Calculations on ThAuGe [P6_3/mmc, #194] with r2SCAN+rVV10 yield a V/N of 23 Å^3/atom.
With r2SCAN+rVV10, we obtain for the (001) surface of Hf2Sb [I4/mmm] (another cut) a surface energy of 1.6 J m⁻².
Calculations on a neutral Cd-site vacancy (VCd) in Ba2CdAs2 [Pmmn, #59] (Cd-rich) with r2SCAN yield a ΔEf of 1.6 eV.
With r2SCAN, we obtain for fcc actinium a ΔHf of 0.0 eV per atom.